DFT results

Compound	Space group	Case	Theory	Remark	Result
a-InGaZnO (In:Ga:Zn = 3:1:1)	-	O atom (neighbours In at 2.10 Å (which has 4 O), In at 2.24 Å (6 O), In at 2.42 Å (6 O), In at 2.50 Å (6 O); 3.35 Å from the defect) at an O vacancy (charge +1; the missing O was bonded to 4 In; nearest metals In at 2.1 Å, In at 2.2 Å, In at 2.6 Å, In at 2.6 Å and In at 3.7 Å)	r²SCAN	not checked against measurements; a learned potential made the glass; it may ionize in a larger cell; this form is never the stable one in HSE06	isotropic ¹⁷O hyperfine coupling -38.6 MHz; principal ¹⁷O hyperfine value (smallest in size) -29.2 MHz; principal ¹⁷O hyperfine value (middle in size) -29.3 MHz; principal ¹⁷O hyperfine value (largest in size) -57.1 MHz
zincblende cadmium telluride	F-43m, No. 216	cadmium-site platinum (PtCd), Δμ<sub>i</sub> = 0 for all elements, relative to the elemental phases	rev-vdW-DF2 with HSE06 band edges	not checked against measurements	formation energy with Fermi level in mid gap 2.08 eV; most stable charge with Fermi level in mid gap 0.00 e
decomposition of surface-bound RuOF<sub>3</sub> to surface-bound RuOF<sub>2</sub> and fluorine adatom on Ru(0001)	-	-	rev-vdW-DF2	-	Ru-F distance in the transition state (breaking bond) 2.12 Å; magnitude of the transition state's imaginary frequency (rigid slab) 75 cm-1; net Bader charge on the adsorbate in the transition state -1.43 e; zero-point correction to the forward barrier -0.03 eV
amorphous InGaZnO<sub>4</sub> (a-InGaZnO<sub>4</sub>)	-	Ga atom (with a share of the trapped electrons; neighbours O at 1.85, 1.88 and 1.90 Å; nearest metal In at 2.64 Å; 1.59 Å from the defect) at an O vacancy (charge 0; the missing O was bonded to 1 In, 1 Ga and 1 Zn; nearest metals In at 1.4 Å, Ga at 1.6 Å, Zn at 2.3 Å, Zn at 2.8 Å and Zn at 3.0 Å)	r²SCAN	such values missed their lab check; a learned potential made the glass; the sign means little, as η is near 1	quadrupole coupling C_Q of ⁷¹Ga -14.9 MHz; field-gradient asymmetry η 0.93
Si<sub>2</sub>H<sub>6</sub> on a C54 TiSi<sub>2</sub>(131) surface terminated by both Si and Ti atoms (indexed with a < b < c)	-	-	detailed balance with unit sticking on rev-vdW-DF2	this method missed its lab check on binding energies	log10 of the desorption rate constant in s⁻¹ (200 °C) -1.3; log10 of the desorption rate constant in s⁻¹ (300 °C) 1.8; log10 of the desorption rate constant in s⁻¹ (400 °C) 4.0
reaction GeCl<sub>3</sub>I(g) → GeCl<sub>3</sub>(g) + I(g)	-	-	CCSD(T)//ωB97X-D3(BJ)	not checked against measurements	bond dissociation energy at 0 K 2.54 eV
a-HfO<sub>2</sub> (6.7 OH/nm²)	-	C atom (bonded to 2 O and C) of intact adsorbed tBuCOOH, adsorption density 0.84 nm⁻²	r2SCAN on r2SCAN+rVV10 geometries	one small patch, and a learned potential made the glass; at best metastable, as a reacted form is lower; less sure, as electrons probably drifted into a level that the hole pulls down	Bader charge of C (with the core hole, counting its charge) 0.46 e; adsorbate's gain of Bader electrons with the core hole (which overstates the charge transfer) 0.30
RP Sr<sub>3</sub>Ti<sub>2</sub>O<sub>7</sub>	-	-0.5% biaxially strained (001) film, I4/mmm structure, axes as in the high-symmetry RP parent cell, a ≤ b	DFT-LDA	the same calculation in PBEsol on the r2SCAN+rVV10 structure missed its lab check	optical permittivity along a 5.57; optical permittivity along b 5.57; optical permittivity along c 5.27
cubic Y2O3	Ia-3	F on O's site, charge +1, atom: O with 4 Y at 2.18 to 2.35 Å, 4.6 Å from the defect	PBEsol ΔSCF on r2SCAN geometries	such values missed their lab check	core-level O 1s binding-energy shift (relative to the perfect crystal) 0.44 eV
4H-silicon carbide	P6<sub>3</sub>mc, No. 186	silicon-site iron (FeSi), 4H, Si(h) site, neutral defect, directionally averaged	r2SCAN + T-matrix and Boltzmann transport	this method missed its lab check	lattice thermal conductivity at 300 K (1e17 defects/cm³) 428 W/(m K); lattice thermal conductivity at 300 K (1e18 defects/cm³) 422 W/(m K); lattice thermal conductivity at 300 K (1e19 defects/cm³) 379 W/(m K); lattice thermal conductivity at 300 K (1e20 defects/cm³) 249 W/(m K); lattice thermal conductivity at 300 K (1e21 defects/cm³) 120 W/(m K)
Mo(111) with adsorbed Mo(C<sub>6</sub>H<sub>6</sub>)	-	-	rev-vdW-DF2	-	shortest bond from adsorbate Mo to surface Mo 2.60 Å; Mo-C bond length within the adsorbate 2.34 Å; C-C bond length within the adsorbate 1.42 Å
a-SiO<sub>2</sub> with 4.1 OH/nm²	-	reaction O-H* + O-Hf(OH)3* → (O)2Hf(OH)2* + H2O (condensation; following O-H* + HfCl4 → O-HfCl3* + HCl and then O-HfCl3* + H2O → O-HfCl2(OH)* + HCl and then O-HfCl2(OH)* + H2O → O-HfCl(OH)2* + HCl and then O-HfCl(OH)2* + H2O → O-Hf(OH)3* + HCl; the grafted Hf is bonded to one O and one OH of the surface), 1.45 nm² supercell	rev-vdW-DF2//r2SCAN+rVV10	not checked against measurements; may be largely strain; one patch of a glass that a learned potential made	reaction energy (to the separated products) 0.45 eV; reaction energy (to the adsorbed products, before desorption) 0.03 eV; desorption energy of the gaseous product 0.42 eV
the gas-phase ion-pair formation e⁻ + PbH2 → PbH⁺ + H⁻ + e⁻	-	-	PBE0-D3(BJ)//ωB97X-D3(BJ)	not checked against measurements	thermochemical threshold energy at 0 K 8.82 eV
Ruddlesden-Popper Sr3Hf2O7	-	stress-free, space group Cmc21	r2SCAN+rVV10	not checked against measurements	share of O in the valence band edge 0.95; share of Hf in the conduction band edge 0.82; share of Sr in the conduction band edge 0.13; share of O in the conduction band edge 0.05
substitutional B at the Mo site 2.4 Å below the Si-terminated (10-11) surface of hexagonal MoSi<sub>2</sub>	-	boron relaxes away from the ideal site	rev-vdW-DF2	this method missed its lab check on pure metals; metastable, as the impurity lies lower away from the site; reference state: metastable, as the impurity lies lower away from the site	segregation energy (from the like site 4.6 Å deep, negative if this site is favored) -0.76 eV
amorphous In-Ga oxide (In:Ga = 3:1)	-	Ga atom (neighbours O at 1.81, 1.85 and 1.86 Å; H at 1.64 Å; nearest metal In at 3.07 Å; 1.63 Å from the defect) at an O vacancy holding one H (charge -1; as H on metal; the missing O was bonded to 3 In and 1 Ga; nearest metals Ga at 1.6 Å, In at 2.3 Å, In at 2.6 Å, In at 3.0 Å and In at 3.6 Å)	r²SCAN	such values missed their lab check; a learned potential made the glass; it may ionize in a larger cell; metals trap two of the electrons, and in HSE06 such forms are almost never as stable as charge +1	quadrupole coupling C_Q of ⁷¹Ga -10.7 MHz; field-gradient asymmetry η 0.62
amorphous In-Ga oxide (In:Ga = 1:2)	-	O atom (bonded to 3 Ga; 2.81 Å from the defect) at an O vacancy holding two H (charge 0; as two H on metals; the missing O was bonded to 1 In and 2 Ga; nearest metals Ga at 1.9 Å, In at 2.4 Å, In at 3.1 Å, Ga at 3.3 Å and Ga at 3.4 Å)	LAK on r2SCAN geometries	such values missed their lab check; a learned potential made the glass; includes a lasting rearrangement of the glass	quadrupole coupling C_Q of ¹⁷O 5.83 MHz
gaseous RhCp(CO)(N2)	-	name: carbonyl(cyclopentadienyl)(dinitrogen)rhodium	ωB97X-D3(BJ)	-	shortest Rh-C distance (center to ligand) 1.855 Å; longest Rh-C distance (center to ligand) 2.289 Å; Rh-N distance (center to ligand) 1.973 Å; C-Rh-Cp angle 134 degrees; C-Rh-N angle 93 degrees; Cp-Rh-N angle 133 degrees
gaseous SbEt	-	-	PBE0-D3(BJ)	-	dipole moment 1.00 D; HOMO energy -5.94 eV; calculated HOMO-LUMO gap 3.47 eV; zero-point energy 168.8 kJ/mol; standard entropy at 298 K 307 J/(mol K); harmonic wavenumber of the strongest infrared band 3034 cm-1
β-Si3N4(0001) with 6.0 NH2 and 6.0 NH per nm²	-	surface N atom (bonded to 2 H and Si, and to Hf of the adsorbate; donating an H bond to N; 0.1 Å above the adsorbate-free surface's top heavy atom; one of 2 alike) beside the adsorbed product of the step Hf-N-H* + SiH2I2 → Hf-N-SiH2I* + HI (earlier: HfCl4 binds at N-H and loses Cl as HCl, then NH3 replaces the grafted group's Cl with NH2, releasing HCl (three times)), coverage 0.67 per nm²	PBEsol ΔSCF on r2SCAN+rVV10 geometries	its lab check passed, but had no case like this; the product may have lower forms	core-level N 1s binding energy (from the vacuum level of the adsorbate-free surface, calibrated to one measured line) 402.13 eV; core-level N 1s binding-energy shift (relative to the substrate's own line) 1.58 eV
a-Al<sub>2</sub>O<sub>3</sub> (7.2 OH/nm²)	-	Cl atom (bonded to Si; accepting an H bond from O; one of 2 alike) of intact adsorbed Si(nPr)Cl3, adsorption density 0.90 nm⁻²	HSE06 ΔSCF on r2SCAN+rVV10 geometries	its lab check passed, but had no case like this; one small patch, and a learned potential made the glass; the surface is metastable, as it has a lower form; at best metastable, as a reacted form is lower; a bond of the surface opens	core-level Cl 2p3/2 binding energy (from the vacuum level of the adsorbate-free surface, calibrated to one measured line) 203.50 eV
amorphous In-Ga-Zn oxide (In:Ga:Zn = 5:1:6)	-	In atom (bonded to 6 O; 2.50 Å from the defect) at interstitial H (charge +1; as a hydroxyl; nearest metals Zn at 2.3 Å, Zn at 2.5 Å, In at 2.5 Å, In at 2.7 Å and In at 2.9 Å)	HSE06 on r2SCAN geometries	such values missed their lab check, which had only other elements; a learned potential made the glass	quadrupole coupling C_Q of ¹¹⁵In -118 MHz
pyridine adsorbed on Si(100)-(2×1), with one OH and one H on each dimer, and every OH on the same side of the row	-	molecular adsorption, coverage 0.85 nm⁻²	RPA@PBEsol//r2SCAN+rVV10	not checked against measurements	adsorption energy (negative if bound) -0.59 eV
breaking of the Y-O bond by HCl(aq) in yttrium silicate modeled as the cluster Y(OH)<sub>2</sub>(H<sub>2</sub>O)-OSi(OH)<sub>3</sub>	-	pathway with the new ligand coordinating to the metal first, 3 additional explicit waters, preformed etchant complex at 1 mol/L	ωB97M-V/SMD//B3LYP-D4	this method missed its lab check; includes the metal's uptake of water; the metal may hold too few waters; forms with a further bridge, which can be much lower, were left out	Gibbs energy of the reactant complex relative to the separated reactants (25 °C) -112.4 kJ/mol; Gibbs energy of the first transition state relative to the separated reactants (Y-Cl forms, 25 °C) -100.5 kJ/mol; Gibbs energy of the intermediate relative to the separated reactants (with the bond whole and a new group other than water on the metal, 25 °C) -111.7 kJ/mol; Gibbs energy of the second transition state relative to the separated reactants (Y-O breaks, 25 °C) -73.1 kJ/mol; Gibbs energy of the product complex relative to the separated reactants (25 °C) -80.5 kJ/mol
reaction IrH(CO)4(g) + 9/4 O2(g) → Ir(s) + 4 CO2(g) + 1/2 H2O(g)	-	-	r2SCAN+rVV10//rev-vdW-DF2	this method missed its lab check, putting depositions too far uphill	electronic reaction energy -11.37 eV; reaction free energy with each gas at 1 bar (200 °C) -11.57 eV; reaction free energy with each gas at 1 bar (300 °C) -11.64 eV; reaction free energy with each gas at 1 bar (400 °C) -11.72 eV
gaseous CFClI⁻	-	singlet, anion of: chlorofluoroiodomethyl radical	ωB97X-D3(BJ)	-	C-F distance 1.359 Å; C-Cl distance 1.886 Å; C-I distance 2.425 Å; Cl-C-F angle 102 degrees; Cl-C-I angle 102 degrees; F-C-I angle 101 degrees
the coincidence interface of B20 CoSi(001) with TiN(001)	-	matched at 4:9 surface cells, rotated by 0°, TiN strained by -2.4% and -2.4%	r2SCAN+rVV10	the same calculation in r2SCAN missed its lab check; an idealized interface; the interface was relaxed in a higher electronic state	work of adhesion 1.75 J/m²
gas-phase reaction ZnCl(NEt2) → ZnCl(NHEt) + C2H4	-	-	r2SCAN-D4//PBE0-D3(BJ)	not checked against measurements	reaction enthalpy at 298 K 90.6 kJ/mol
bare Al(100) following oxygen adsorption, 0.8 × 10¹⁴ cm⁻² O added	-	removal of one surface atom as AlO(g), 1.27 nm² supercell	rev-vdW-DF2//r2SCAN+rVV10	not checked against measurements; a rebuilt layer, which a real surface needn't reach; an upper bound	removal energy (at the easiest site found, with any ligands taken from the surface) 5.41 eV
gas-phase dissociative electron attachment e⁻ + ZnEt(OH) → Zn(OH) + C2H5⁻	-	-	ωB97M-V//ωB97X-D3(BJ)	not checked against measurements	thermochemical threshold energy at 0 K 3.23 eV
a-TiO<sub>2</sub> (4.1 OH/nm²)	-	tricarbonyl(trimethylenemethane)ruthenium adsorbed, surface cell area 1.46 nm²	transition-state theory on optB88-vdW//r2SCAN+rVV10	not checked against measurements; one patch of a glass that a learned potential made	Arrhenius activation energy of molecular desorption (250 °C) 0.87 eV; log10 of the rate constant of molecular desorption in s⁻¹ (150 °C) 6.8; log10 of the rate constant of molecular desorption in s⁻¹ (250 °C) 8.8; log10 of the rate constant of molecular desorption in s⁻¹ (350 °C) 10.1; log10 of the rate constant of molecular desorption in s⁻¹ (450 °C) 11.1
cation–anion co-doped tetragonal HfO<sub>2</sub> (P42/nmc) with Nb on 12.5% of cation sites and N on 6.25% of anion sites	-	fully relaxed Hf<sub>28</sub>Nb<sub>4</sub>O<sub>60</sub>N<sub>4</sub> supercell, one special quasi-random structure	r2SCAN+rVV10	not checked against measurements	shortest edge of the pseudocubic cell 5.047 Å; middle edge of the pseudocubic cell 5.048 Å; longest edge of the pseudocubic cell 5.198 Å